r²SCAN+rVV10 predicts that a C atom (bonded to 3 H and C) of intact adsorbed EtOH on bare Pt(111) surface (θ = 0.94 nm⁻²) has a shortest C–H bond length of 1.09 Å, a longest C–H bond of 1.10 Å, a C-C bond distance of 1.50 Å and a height relative to the topmost heavy atom of the surface before adsorption of 3.3 Å.